[MS-PBEl] Hf2VN3 (No. 164), Ti_V center, 1 in every 4 substituted (remark: doubtful: it includes the strain energy of another functional's geometry): substitution energy = -1.69 eV